Computed values

At the r2SCAN meta-GGA level, Co2NbGa in P63/mmc shows a mean Co Bader volume of 13.3 Å3, a mean Nb Bader volume of 13.9 Å3 and a mean Ga Bader volume of 13.8 Å3.
At the r2SCAN meta-GGA level, VPtAl2 in P4/mmm shows an electronic density of states N(EF) with SO coupling of 0.41 per eV per atom and a cohesive energy with SOC of 4.96 eV per atom.
At the r2SCAN meta-GGA level, K3Cd2RhO6 in C2/m, #12 shows a plasma energy ħω_p of 0.92 eV, a root-mean-square Fermi velocity of 1.89 ×10⁵ m/s, a λ × ρ0 of 116 ×10⁻¹⁶ Ω m², a smallest principal plasma frequency of 0.02 eV, a largest principal plasma frequency of 1.13 eV and a product of resistivity and electron mean free path along the most favourable axis of 76.7 ×10⁻¹⁶ Ω m².
According to r2SCAN meta-GGA, Y3Al3Ge2 in Cmcm has a formation energy from the elements of -0.6 eV per atom.
At the r2SCAN+U level, Sr2TiF7 in P21/c shows a mean atomic volume of 13 A^3/atom.
At the r2SCAN+U level, NaMn(CO3)(PO4) in P21, #4 shows a theoretical band gap of 2.3 eV.
At the r2SCAN meta-GGA level, Ba2RhCu in Amm2, #38 shows a mean atomic volume of 30 A^3/atom.
According to r2SCAN meta-GGA, AuGe12Si16P3 in P1, #1 has a bulk modulus B0 of 85 GPa.